Computed values

DFT (PBEsol) run on PdCu4Sb (F-43m), at 8 GPa finished: lowest optical phonon at the zone centre (negative if imaginary) = 44.69 cm⁻¹
DFT (r2SCAN) run on RbNaTeCl6 (P312), on the lattice of RbNaTeBr6 finished: lowest optical phonon at the zone centre (negative if imaginary) = 27.11 cm⁻¹, mean electronic relative permittivity = 2.491, long-wavelength refractive index (mean over directions) = 1.578, birefringence (extraordinary less ordinary index) = -0.072
PET-OMAD-S (machine-learned potential) run on Mo4GeC2Sb (P-6m2) finished: lowest optical phonon at the zone centre (negative if imaginary) = 57.91 cm⁻¹
HISS run on SrPtSb2 (Cmmm) finished: lowest optical phonon at the zone centre (negative if imaginary) = 69.14 cm⁻¹
DFT (PBEsol) run on HfTi2Pt4Bi4 (I-42m) finished: lowest optical phonon at the zone centre (negative if imaginary) = 62.42 cm⁻¹
hybrid DFT (HSE06) run on TiMoInC (P6_3mc) finished: lowest optical phonon at the zone centre (negative if imaginary) = 69.11 cm⁻¹
MACE-MPA-0 (machine-learned potential) run on InAl2AsSb2 (P3m1) finished: lowest optical phonon at the zone centre (negative if imaginary) = 40.19 cm⁻¹
HISS run on Sc2SeP (R-3m) finished: lowest optical phonon at the zone centre (negative if imaginary) = 170.9 cm⁻¹